Calculations on the reaction C9H13O3Si* + H2 → SiPh(OMe)3 + H* at a full inhibitor layer of trimethoxy(phenyl)silane (bound by SiPh(OMe)3 → SiC9H13O3* + ½ H2; 1.3 per nm²) on clean Mo(110) surface (1.54 nm² surface unit cell, gas-phase pressure of 10 Pa) with transition-state theory on optB88-vdW//r2SCAN+rVV10 (remark: r2SCAN+rVV10 missed its lab check on layers' densities and losses; a barrierless path may exist) yield an activation energy for reaction out of the adsorbed state from the Arrhenius equation at 250 °C of 0.31 eV, a log10(k/s⁻¹) from the adsorbed state at 250 °C of 9.2, a log10 of the reverse rate constant in s⁻¹ at 250 °C of 4.7 and a log10 of the reaction probability at 250 °C of -21.0.
With optB88-vdW//r2SCAN+rVV10, we obtain for the reaction O-H* + Hf(NMe2)4 → O-Hf(NMe2)3* + HNMe2 (Hf(NMe2)4 = tetrakis(dimethylamido)hafnium) at a full inhibitor layer of butanoic acid (bound by nPrCOOH + OH* → C4H7O2* + H2O; 5.0 per nm²), less one molecule per cell, on amorphous HfO2 with 6.7 OH/nm² (1.19 nm² surface unit cell) (remark: not checked against measurements; a surface atom is drawn up, over an unknown barrier; one patch of a glass that a learned potential made) a reaction energy with the products still adsorbed, referenced to the separated reactants of -0.97 eV and a reaction energy including product desorption, relative to the separated reactants of -0.49 eV.
With rev-vdW-DF2//r2SCAN+rVV10, we obtain for the reaction MoCp2H2 → MoH(C5H5)2* + H* (MoCp2H2 = bis(cyclopentadienyl)dihydridomolybdenum) at a full inhibitor layer of aniline (bound by aniline → C6H6N* + ½ H2; 2.7 per nm²), less one molecule per cell, on clean W(110) surface (1.48 nm² surface unit cell) (remark: not checked against measurements; from a constrained structure, not a true saddle) an energy of the transition state with respect to the separated reactants of -1.18 eV, an Ea from the adsorbed state of 0.31 eV and an ETS(inhibited) − ETS(uninhibited), each at its best site of 3.30 eV.
With transition-state theory on optB88-vdW//r2SCAN+rVV10, we obtain for RuO4 adsorbed on a full inhibitor layer of acetic acid (bound by AcOH → C2H3O2* + ½ H2; 5.6 per nm²), less one molecule per cell, on clean TiN(100) (1.78 nm² surface unit cell, gas-phase pressure of 10 Pa) (remark: not checked against measurements; its electronic state is in doubt; with estimated vibrations) a log10 of the equilibrium fractional coverage by the intact molecule at 250 °C, ignoring reactions of 0.0.
Calculations on the reaction O-H* + Ru(EtCp)(dmpd) → O-Ru(EtCp)* + Hdmpd (Ru(EtCp)(dmpd) = (2,4-dimethylpentadienyl)(ethylcyclopentadienyl)ruthenium) at a full inhibitor layer of (dimethylamino)trimethylsilane (bound by SiMe3(NMe2) + H* → SiC3H9* + C2H7N; 2.8 per nm²), less one molecule per cell, on amorphous SiO2 with 4.1 OH per nm² (1.45 nm² cell, gas at 10 Pa) with transition-state theory on HSE06-D3(BJ)//r2SCAN+rVV10 (remark: not checked against measurements; from a constrained structure, not a true saddle; one patch of a glass that a learned potential made; the slab has a lower form; the top may be a constrained point on the way into the layer; with estimated vibrations) yield a log10(k/s⁻¹) from the adsorbed state at 250 °C of -6.0, a log10 of the reverse rate constant in s⁻¹ at 250 °C of 4.2 and a log10 of the reaction probability at 250 °C of -17.7.
Calculations on trimethoxy(propyl)silane adsorbed on wurtzite-type CoO(0001) surface with a bridging OH coverage of 5.7 nm⁻² (model of the native oxide of Co) (1.40 nm² surface unit cell, gas-phase pressure of 10 Pa) with transition-state theory on r2SCAN+rVV10 (remark: not checked against measurements; includes a rearrangement of the surface) yield a log10 of the equilibrium fractional coverage by the intact molecule at 250 °C, ignoring reactions of -4.6.
Calculations on the reaction RuO4 → RuO3* + O* on clean Ru(10-10) surface (0.92 nm² surface unit cell) with rev-vdW-DF2//r2SCAN+rVV10 (remark: r2SCAN+rVV10 missed its lab check on barriers; a higher saddle may lie on the way; its electronic state is in doubt; other bonds change too; r2SCAN+rVV10's magnetism here may be an artefact) yield an energy of the transition state with respect to the separated reactants of -6.59 eV.
Calculations on the reaction N-H* + Hf(NEtMe)4 → N-Hf(NEtMe)3* + HNEtMe (Hf(NEtMe)4 = tetrakis(ethylmethylamido)hafnium) on Si3N4 (amorphous, 4.3 F and 4.3 NH per nm² of surface) (1.16 nm² surface unit cell, gas-phase pressure of 10 Pa) with transition-state theory on optB88-vdW//r2SCAN+rVV10 (remark: r2SCAN+rVV10 missed its lab check on sticking probabilities; crowded by its periodic images; its edge-sharing tetrahedra may be unusually reactive; one patch of a glass that a learned potential made; the slab has a lower form; with estimated vibrations) yield a log10 of the net rate per site in s⁻¹ at 150 °C, ignoring competing reactions of 4.1, a log10 of the net rate per site in s⁻¹ at 250 °C, ignoring competing reactions of 3.8, a log10 of the net rate per site in s⁻¹ at 350 °C, ignoring competing reactions of 2.9 and a log10 of the net rate per site in s⁻¹ at 450 °C, ignoring competing reactions of 2.0.
Calculations on the reaction [C4H7O2]* + Ru(tmm)(CO)3 → [C4H7O2]Ru(tmm)(CO)2* + CO (Ru(tmm)(CO)3 = tricarbonyl(trimethylenemethane)ruthenium) at a full inhibitor layer of butanoic acid (bound by nPrCOOH → C4H7O2* + ½ H2; 6.1 per nm²), less one molecule per cell, on clean Cu(111) surface (1.48 nm² surface unit cell, gas-phase pressure of 10 Pa) with transition-state theory on r2SCAN+rVV10 (remark: not checked against measurements; an unconfirmed saddle; with estimated vibrations) yield an activation energy for reaction out of the adsorbed state from the Arrhenius equation at 250 °C of 2.35 eV, a log10 of the prefactor of the reaction from the adsorbed state in s⁻¹ at 250 °C of 12.6, a log10(k/s⁻¹) from the adsorbed state at 250 °C of -10.1, a log10 of the reverse rate constant in s⁻¹ at 250 °C of 6.6 and a log10 of the reaction probability at 250 °C of -24.0.
Calculations on the reaction Ge-H* + MoF6 → Ge-F* + MoHF5 on H-passivated Ge(100)-2×1 with each dimer atom bonded to one H (1.28 nm² surface unit cell) with r2SCAN+rVV10 (remark: this method missed its lab check on barriers; a higher saddle may lie on the way; the path was followed in a higher electronic state) yield an energy of the transition state with respect to the separated reactants of 0.31 eV.